Calculations on strontium cadmium uranium oxide (Sr$_2$CdUO$_6$) in P2$_1$/c with r²SCAN yield a vibrational free energy (50 K) of 50 meV/atom, a vibrational free energy (100 K) of 47 meV/atom, a vibrational free energy (200 K) of 33 meV/atom, a vibrational free energy (298 K) of 11 meV/atom, a vibrational free energy (600 K) of -98 meV/atom and a vibrational free energy (1000 K) of -300 meV/atom.

With r²SCAN, we obtain for nickel chromium selenide (NiCr$_2$Se$_4$) in C2/m a vibrational free energy (50 K) of 32 meV/atom, a vibrational free energy (100 K) of 28 meV/atom, a vibrational free energy (200 K) of 11 meV/atom, a vibrational free energy (298 K) of -18 meV/atom, a vibrational free energy (600 K) of -148 meV/atom and a vibrational free energy (1000 K) of -379 meV/atom.

With r²SCAN+U, we obtain for Ca2TiNbO6 in P21/m a vibrational free energy (50 K) of 63 meV/atom, a vibrational free energy (100 K) of 62 meV/atom, a vibrational free energy (200 K) of 54 meV/atom, a vibrational free energy (298 K) of 38 meV/atom, a vibrational free energy (600 K) of -48 meV/atom and a vibrational free energy (1000 K) of -217 meV/atom.

With r²SCAN, we obtain for phenakite-type BeF$_4$Li$_2$ a vibrational free energy (50 K) of 74 meV/atom, a vibrational free energy (100 K) of 73 meV/atom, a vibrational free energy (200 K) of 65 meV/atom, a vibrational free energy (298 K) of 50 meV/atom, a vibrational free energy (600 K) of -31 meV/atom and a vibrational free energy (1000 K) of -192 meV/atom.

Calculations on calcium gallium oxide (CaGa$_2$O$_4$) in Fd-3m with r²SCAN yield a vibrational free energy (50 K) of 65 meV/atom, a vibrational free energy (100 K) of 63 meV/atom, a vibrational free energy (200 K) of 55 meV/atom, a vibrational free energy (298 K) of 39 meV/atom, a vibrational free energy (600 K) of -45 meV/atom and a vibrational free energy (1000 K) of -213 meV/atom.

Calculations on aluminum vanadium oxide (Al$_2$VO$_5$) in Cmcm with r²SCAN+U yield a vibrational free energy (50 K) of 84 meV/atom, a vibrational free energy (100 K) of 84 meV/atom, a vibrational free energy (200 K) of 78 meV/atom, a vibrational free energy (298 K) of 67 meV/atom, a vibrational free energy (600 K) of 1 meV/atom and a vibrational free energy (1000 K) of -140 meV/atom.

With r²SCAN, we obtain for wurtzite-derived Mg$_2$N$_3$Sb in Cmc2$_1$ a vibrational free energy (50 K) of 75 meV/atom, a vibrational free energy (100 K) of 74 meV/atom, a vibrational free energy (200 K) of 68 meV/atom, a vibrational free energy (298 K) of 54 meV/atom, a vibrational free energy (600 K) of -21 meV/atom and a vibrational free energy (1000 K) of -174 meV/atom.

With r²SCAN, we obtain for Cs$_2$O$_8$S$_2$ in P2$_1$/c a vibrational free energy (50 K) of 81 meV/atom, a vibrational free energy (100 K) of 76 meV/atom, a vibrational free energy (200 K) of 59 meV/atom, a vibrational free energy (298 K) of 35 meV/atom, a vibrational free energy (600 K) of -71 meV/atom and a vibrational free energy (1000 K) of -264 meV/atom.